We ran SevenNet-0 (machine-learned potential) on HfPt8 (I4/mmm) and found that its isotropic shear modulus μ (Hill approximation) is 31.64 GPa, its VRH-averaged elastic modulus E is 90.68 GPa, its elastic stiffness constant C$_{11}$ is 254.9 GPa, its elastic stiffness constant C$_{12}$ is 212.1 GPa, its elastic stiffness constant C$_{13}$ is 207.4 GPa and its elastic stiffness constant C$_{33}$ is 272.4 GPa.
We ran DFT-PBEsol on TlLiZn$_3$O$_4$ (Cm, #8) and found that its effective mass of electrons is 0.59 mₑ.